Simulation summary

Ag3Pt(111) slab (space group Pm-3m, #221), t_film = 4.6 Å by PBE -> work function 4.9 eV
NiCu6 (space group C2/m), (100) surface, 8.3 Å film by PBEsol -> work function 4.7 eV
HfTa2Si6(001) slab (space group C222, #21), t_film = 13.3 Å by r²SCAN -> work function 4.2 eV
PtPdSi2 (space group P21/m), (010) surface, 3.6 Å film by vdW-DF-cx -> work function 5.0 eV